DFT-HSE06 predicts that Rb₃NbSe₃Te (Cc, monoclinic) has a relative energy vs. R3m ordering of 0.411 meV per atom. DFT-HSE06 predicts that HgZnSe₂ (Cm, monoclinic) (Pm order with 50% unlike pairs) has a relative energy vs. R3m ordering of 0.000 meV per atom. MS1 gives Cs₂K₂CdAsP (R3̄m, rhombohedral) (R-3m order with 0% unlike pairs) (remark: doubtful: it includes the strain energy of another functional's geometry) a relative energy vs. R3m ordering of -0.073 meV per atom. r2SCAN+SOC gives RaSrSTe (Cm) (remark: doubtful: it includes the strain energy of another functional's geometry) a relative energy vs. R3m ordering of 19.35 meV per atom.